Simulation summary

Compound; Space group; System; Theory; Remark; Result; measured
rock-salt AgF; -; -; GGA-PBEsol; -; "density of states N(E) averaged over approximately E_F ± 0.2 eV 0.642 states/eV per atom; ⟨v_F⟩ 1.850 10⁵ m/s"; -
Mn3Si; Fm-3m; +0.5% biaxial strain in the (001) plane; r²SCAN; -; "density of states N(E) averaged over approximately E_F ± 0.2 eV 0.572 states/eV per atom; ⟨v_F⟩ 2.634 10⁵ m/s; spin polarization near E_F 59.88 %; maximum atom-resolved spin moment 2.872 Bohr magnetons"; unstrained Mn3Si (Heusler type, Fm-3m): ordered moment = 0.2 μB (for Mn, Mn II site, approximate)
Ta2Zn; Fmmm, no. 69; under uniaxial strain of +1% in the [010] direction; GGA-PBEsol; -; "density of states N(E) averaged over approximately E_F ± 0.2 eV 0.785 states/eV per atom; ⟨v_F⟩ 4.532 10⁵ m/s; total energy per atom referenced to zero strain 0.858 meV per atom; uniaxial stress σ (positive in tension) 1.668 GPa"; -
D023 Pd3In; -; under uniaxial strain of +0.5% in the [001] direction; GGA-PBEsol; doubtful: the average over energy may be far from the value at the Fermi level itself, and can even change the other way; density of states N(E) averaged over approximately E_F ± 0.2 eV 0.507 states/eV per atom; -
Al4GaN4As; I-4m2; +1.5% uniaxial strain along [001]; GGA-PBEsol; -; "density of states N(E) averaged over approximately E_F ± 0.2 eV 0.135 states/eV per atom; total energy per atom referenced to zero strain 1.033 meV per atom; uniaxial stress σ (positive in tension) 1.566 GPa"; -
Sr4Al5La; P4/mmm, no. 123; -; r2SCAN+rVV10; -; density of states N(E) averaged over approximately E_F ± 0.2 eV 0.521 states/eV per atom; -
Ru5InAl4; P4/mmm, no. 123; using the Fe5InAl4 cell parameters; GGA-PBEsol; -; density of states N(E) averaged over approximately E_F ± 0.2 eV 0.744 states/eV per atom; -
MoCoNi2Si5; Imm2, no. 44; -; LDA; -; density of states N(E) averaged over approximately E_F ± 0.2 eV 0.549 states/eV per atom; -
Nb3VRh4; I4/mmm, no. 139; -; GGA-PBEsol; -; density of states N(E) averaged over approximately E_F ± 0.2 eV 0.902 states/eV per atom; -
GaIn3N2Sb2; Pm, no. 6; under uniaxial strain of -1.2% in the [001] direction; r²SCAN; doubtful: the average over energy may be far from the value at the Fermi level itself, and can even change the other way; density of states N(E) averaged over approximately E_F ± 0.2 eV 0.263 states/eV per atom; -
Co3Pt2Cu; C2/m; -2.25% biaxial strain in the (001) plane; GGA-PBEsol; -; "density of states N(E) averaged over approximately E_F ± 0.2 eV 0.839 states/eV per atom; spin polarization near E_F -59.96 %; maximum atom-resolved spin moment 1.770 Bohr magnetons; total energy per atom referenced to zero strain 15.40 meV per atom; ⟨σ_∥⟩ (tension positive) -8.878 GPa"; -
HfZnBi; I4/mmm, no. 139; shear strain of +1.5% between the [110] and [001] directions; vdW-DF; -; density of states N(E) averaged over approximately E_F ± 0.2 eV 0.454 states/eV per atom; -
V2AlC MAX phase; -; (10-10)-plane biaxial strain: +0.75%; r²SCAN; -; "density of states N(E) averaged over approximately E_F ± 0.2 eV 0.551 states/eV per atom; total energy per atom referenced to zero strain 1.649 meV per atom; ⟨σ_∥⟩ (tension positive) 2.910 GPa"; -
FeCoPd6; P4/mmm, no. 123; -; HSE; -; "density of states N(E) averaged over approximately E_F ± 0.2 eV 0.457 states/eV per atom; spin polarization near E_F -55.15 %; maximum atom-resolved spin moment 3.813 Bohr magnetons"; -
Zr2Cu3AgSi4; C222, no. 21; -; r²SCAN; -; density of states N(E) averaged over approximately E_F ± 0.2 eV 0.215 states/eV per atom; -
MnPt4Cu3; Pmmm, no. 47; -; r²SCAN; -; "density of states N(E) averaged over approximately E_F ± 0.2 eV 0.564 states/eV per atom; spin polarization near E_F 16.07 %; maximum atom-resolved spin moment 4.072 Bohr magnetons"; -
CoAg5; Cmmm, no. 65; -; GGA-PBEsol; not the ground state; "density of states N(E) averaged over approximately E_F ± 0.2 eV 0.754 states/eV per atom; spin polarization near E_F -64.58 %; Voigt–Reuss–Hill shear modulus 38.15 GPa; aggregate Young's modulus Y (VRH) 103.9 GPa; maximum atom-resolved spin moment 1.683 Bohr magnetons; Poisson's ratio ν_H in the Hill approximation 0.362"; -
Pd2Te3; R-3m, no. 166; -; r²SCAN; -; density of states N(E) averaged over approximately E_F ± 0.2 eV 0.352 states/eV per atom; -
InCuFe2Te4; I-42m, no. 121; -; GGA-PBEsol; -; "density of states N(E) averaged over approximately E_F ± 0.2 eV 0.903 states/eV per atom; maximum atom-resolved spin moment 2.701 Bohr magnetons"; -
Dy2CuGa; P4/mmm, no. 123; under uniaxial strain of -2.25% in the [001] direction; LDA+U; not the ground state; "density of states N(E) averaged over approximately E_F ± 0.2 eV 2.836 states/eV per atom; ⟨v_F⟩ 0.979 10⁵ m/s; spin polarization near E_F -80.92 %; maximum atom-resolved spin moment 4.461 Bohr magnetons"; -
TaW2C; Cmmm, no. 65; -; sX-LDA; -; "density of states N(E) averaged over approximately E_F ± 0.2 eV 0.543 states/eV per atom; ⟨v_F⟩ 4.182 10⁵ m/s"; -
Ta4Mo3W; P4/mmm, no. 123; using the Ta4Nb3W cell parameters; GGA-PBEsol; -; density of states N(E) averaged over approximately E_F ± 0.2 eV 0.754 states/eV per atom; -
Zr3SSe3Te2; P3m1, no. 156; (0001)-plane biaxial strain: -1.2%; vdW-DF-cx; -; "density of states N(E) averaged over approximately E_F ± 0.2 eV 0.264 states/eV per atom; total energy per atom referenced to zero strain 2.792 meV per atom; ⟨σ_∥⟩ (tension positive) -1.325 GPa"; -
CrWN2; Pmm2; -0.8% biaxial strain in the (001) plane; r2SCAN+rVV10; -; "density of states N(E) averaged over approximately E_F ± 0.2 eV 0.621 states/eV per atom; ⟨v_F⟩ 3.323 10⁵ m/s"; -
SrCaPd2Al6; Amm2; -; LDA; -; density of states N(E) averaged over approximately E_F ± 0.2 eV 0.430 states/eV per atom; -
CeRh3B; Pm-3m; -; LDA; doubtful: the average over energy may be far from the value at the Fermi level itself, and can even change the other way; density of states N(E) averaged over approximately E_F ± 0.2 eV 2.640 states/eV per atom; -
Hf2Nb2CN; P3m1, no. 156; using the Ti2Nb2CN cell parameters; HSE; -; density of states N(E) averaged over approximately E_F ± 0.2 eV 0.381 states/eV per atom; -
Sn2C3Si3; Amm2, no. 38; -; revTPSS; -; density of states N(E) averaged over approximately E_F ± 0.2 eV 0.311 states/eV per atom; -
Ti3Sn; Pm-3m, no. 221; (110)-plane biaxial strain: +1.2%; GGA-PBEsol; -; "density of states N(E) averaged over approximately E_F ± 0.2 eV 1.475 states/eV per atom; ⟨v_F⟩ 1.870 10⁵ m/s; total energy per atom referenced to zero strain 3.780 meV per atom; ⟨σ_∥⟩ (tension positive) 2.817 GPa"; -
YAgCuCd; F-43m, no. 216; -; HSE; -; "density of states N(E) averaged over approximately E_F ± 0.2 eV 0.553 states/eV per atom; ⟨v_F⟩ 6.362 10⁵ m/s"; -
SrCaIr2Al6; Amm2, no. 38; -; M11-L; -; density of states N(E) averaged over approximately E_F ± 0.2 eV 0.530 states/eV per atom; -
GeSe; P6_3/mmc, no. 194; at 2 GPa; MS2; -; "density of states N(E) averaged over approximately E_F ± 0.2 eV 0.151 states/eV per atom; ⟨v_F⟩ 6.571 10⁵ m/s"; -